LuNaSSe in I4_1md, ε_[110] = +0.5%, uniaxial; PET-MAD-S 1.6 (machine-learned potential); energy relative to the unstrained cell: 0.182 meV/atom; uniaxial stress, positive in tension: 0.494 GPa
Ba2SnTiO6 in P4/mmm, (110) plane strained biaxially by -1%; rigid-ion Morse (force field); energy relative to the unstrained cell: 2.806 meV/atom; mean in-plane stress, positive in tension: -3.397 GPa
LiCaSb in P4/nmm, (001) plane strained biaxially by +1%; DFT (PBEsol); energy relative to the unstrained cell: 0.975 meV/atom; mean in-plane stress, positive in tension: 0.715 GPa
ordered ZnSn0.5Ge0.5O3 in R3, (0001) plane strained biaxially by -1.5%; r2SCAN meta-GGA (remark: doubtful: it includes the strain energy of another functional's geometry); energy relative to the unstrained cell: -5.207 meV/atom
ordered W0.6Mo0.4C in Cm, (100) plane strained biaxially by +1.5%; SevenNet-0 (machine-learned potential); energy relative to the unstrained cell: 7.726 meV/atom; mean in-plane stress, positive in tension: 7.676 GPa
ordered Mg0.75Zn0.25O in Cmmm, (001) plane strained biaxially by -2%; MACE-MPA-0 (machine-learned potential); energy relative to the unstrained cell: 8.421 meV/atom; mean in-plane stress, positive in tension: -7.074 GPa
PdNiGe2 in P2_1/m, +3% biaxial strain parallel to (001), zero out-of-plane strain; DFT-LDA (remark: doubtful); energy relative to the unstrained cell: 26.18 meV/atom
Ga2AlBN4 in Pm, -3% biaxial strain parallel to (001), zero out-of-plane strain; DFT-LDA; energy relative to the unstrained cell: 31.00 meV/atom; mean in-plane stress, positive in tension: -18.64 GPa
In2AlNAs2 in Imm2, +1.2% shear strain between [001] and [010]; PET-MAD-S 1.6 (machine-learned potential); energy relative to the unstrained cell: 0.474 meV/atom; shear stress: 0.563 GPa
ordered Sc0.5In0.5N in R-3m, (0001) plane strained biaxially by +1%; DFT (PBE); energy relative to the unstrained cell: 3.021 meV/atom; mean in-plane stress, positive in tension: 3.993 GPa
ordered Ba0.5Sr0.5TiO3 in Fm-3m, ε_[111] = +0.75%, uniaxial; rigid-ion Morse (force field); energy relative to the unstrained cell: 0.662 meV/atom; uniaxial stress, positive in tension: 2.267 GPa
MnVO4 in P21/c, +0.8% biaxial strain in the (010) plane; MACE-MPA-0 (machine-learned potential); energy relative to the unstrained cell: 0.942 meV/atom; mean in-plane stress, positive in tension: 1.821 GPa
Hf3ZrTi2N6 in P-1, (001) plane strained biaxially by -0.8%; PET-OMat-S (machine-learned potential); energy relative to the unstrained cell: 1.925 meV/atom; mean in-plane stress, positive in tension: -3.482 GPa
GeSi3 in P-4m2, +2% biaxial strain in the (100) plane; GFN1-xTB (tight binding); energy relative to the unstrained cell: 8.767 meV/atom; mean in-plane stress, positive in tension: 3.024 GPa
Mg2TiGeO6 in R3, -2.4% biaxial strain parallel to (10-10), zero out-of-plane strain; MACE-MPA-0 (machine-learned potential); energy relative to the unstrained cell: 14.21 meV/atom; mean in-plane stress, positive in tension: -9.681 GPa
ordered MgS0.5Te0.5 in P3m1, (11-20) plane strained biaxially by -2.4%; DFT (PBE); energy relative to the unstrained cell: 6.157 meV/atom; mean in-plane stress, positive in tension: -1.388 GPa